Calculations on gaseous ReCl3⁺ (cation of: rhenium trichloride) with ωB97M-V//ωB97X-D3(BJ) yield a spin multiplicity of the ground state of 4.

Calculations on gaseous CoO(CO)2(NO) with ωB97M-V//ωB97X-D3(BJ) (remark: spin-contaminated; a species has a lower, rearranged form) yield a ground-state spin multiplicity of 3.

With ωB97M-V//ωB97X-D3(BJ), we obtain for gaseous SiCl2(OSiMe3)⁺ (cation of: dichloro(trimethylsiloxo)silicon) a spin multiplicity of the ground state of 1.

Calculations on gaseous dmp⁺ (rearranged, cation of: 3-dimethylaminopropyl radical) with ωB97M-V//ωB97X-D3(BJ) yield a spin multiplicity of the ground state of 1.

Calculations on gaseous mmp⁻ (anion of: 1-methoxy-2-methyl-2-propoxyl radical) with ωB97M-V//ωB97X-D3(BJ) yield a spin multiplicity of the ground state of 1.

With ωB97M-V//ωB97X-D3(BJ), we obtain for gaseous Al(SH)2⁺ (cation of: bis(sulfanyl)aluminium) a spin multiplicity of the ground state of 1.

With ωB97M-V//ωB97X-D3(BJ), we obtain for gaseous Rh(EtCp)(C2H4) (name: (ethylcyclopentadienyl)(ethylene)rhodium) a spin multiplicity of the ground state of 1.

Calculations on gaseous VMe3 (name: trimethylvanadium) with ωB97M-V//ωB97X-D3(BJ) yield a spin multiplicity of the ground state of 3.

With ωB97M-V//ωB97X-D3(BJ), we obtain for gaseous RhO2⁺ (cation of: rhodium dioxide) (remark: spin-contaminated) a spin multiplicity of the ground state of 1.

Calculations on gaseous GeHCl (name: chlorogermylene) with ωB97M-V//ωB97X-D3(BJ) yield a spin multiplicity of the ground state of 1.

With ωB97M-V//PBE0-D3(BJ), we obtain for gaseous FeBr (remark: a ground state's spin is unsure) a ground-state spin multiplicity of 4.

Calculations on gaseous Ti(OtBu)3⁺ (cation of: tris(tert-butoxo)titanium) with ωB97M-V//ωB97X-D3(BJ) yield a spin multiplicity of the ground state of 1.

With ωB97M-V//ωB97X-D3(BJ), we obtain for gaseous Mo(CO)2(NH3)⁺ (cation of: amminedicarbonylmolybdenum) (remark: a ground state's spin is unsure) a spin multiplicity of the ground state of 4.

Calculations on gaseous Hf(NEt2)3⁻ (anion of: tris(diethylamido)hafnium) with ωB97M-V//ωB97X-D3(BJ) (remark: more diffuse functions might bind the anion more) yield a spin multiplicity of the ground state of 1.

Calculations on gaseous CrCp(CO)2(NO) with ωB97M-V//PBE0-D3(BJ) yield a ground-state spin multiplicity of 1.

With ωB97M-V//ωB97X-D3(BJ), we obtain for gaseous CH2NMe2⁻ (anion of: dimethylaminomethyl radical) (remark: the ion is at best metastable) a spin multiplicity of the ground state of 1.

With ωB97M-V//ωB97X-D3(BJ), we obtain for gaseous WI⁺ (cation of: tungsten monoiodide) a spin multiplicity of the ground state of 5.

Calculations on gaseous OsBr2⁻ (anion of: osmium dibromide) with ωB97M-V//ωB97X-D3(BJ) yield a spin multiplicity of the ground state of 4.

With ωB97M-V//ωB97X-D3(BJ), we obtain for gaseous RuF4 (name: ruthenium tetrafluoride) a spin multiplicity of the ground state of 5.

Calculations on gaseous Ru(dmae)3 (dmae: 2-dimethylaminoethoxo) with ωB97M-V//PBE0-D3(BJ) yield a ground-state spin multiplicity of 2.

Calculations on gaseous HfCl2(NMe2)⁻ (anion of: dichloro(dimethylamido)hafnium) with ωB97M-V//ωB97X-D3(BJ) yield a spin multiplicity of the ground state of 1.

Calculations on gaseous AsHBr⁻ (anion of: bromohydridoarsenic) with ωB97M-V//ωB97X-D3(BJ) yield a spin multiplicity of the ground state of 1.

With ωB97M-V//PBE0-D3(BJ), we obtain for gaseous RhBr2 a ground-state spin multiplicity of 4.

Calculations on gaseous RuH(PF3)4⁺ (cation of: hydridotetrakis(trifluorophosphine)ruthenium) with ωB97M-V//ωB97X-D3(BJ) yield a spin multiplicity of the ground state of 1.

With ωB97M-V//ωB97X-D3(BJ), we obtain for gaseous Al(NCO)2⁻ (anion of: bis(isocyanato)aluminium) a spin multiplicity of the ground state of 1.

With ωB97M-V//ωB97X-D3(BJ), we obtain for gaseous IrOBr2 (name: dibromooxoiridium) a spin multiplicity of the ground state of 2.

Calculations on gaseous AlH(OEt)⁻ (anion of: ethoxohydridoaluminium) with ωB97M-V//ωB97X-D3(BJ) yield a spin multiplicity of the ground state of 1.

With ωB97M-V//PBE0-D3(BJ), we obtain for gaseous WBr2 (remark: a ground state's spin is unsure) a ground-state spin multiplicity of 5.

Calculations on gaseous Zr(NEtMe)2 (name: bis(ethylmethylamido)zirconium) with ωB97M-V//ωB97X-D3(BJ) (remark: a ground state's spin is unsure; spin-contaminated) yield a spin multiplicity of the ground state of 1.

Calculations on gaseous Fe(hfac)3 (hfac: hexafluoroacetylacetonato) with ωB97M-V//PBE0-D3(BJ) (remark: a ground state's spin is unsure) yield a ground-state spin multiplicity of 6.

With ωB97M-V//ωB97X-D3(BJ), we obtain for gaseous CrO2Br⁻ (anion of: bromodioxochromium) a spin multiplicity of the ground state of 3.

With ωB97M-V//PBE0-D3(BJ), we obtain for gaseous CH2 a ground-state spin multiplicity of 3.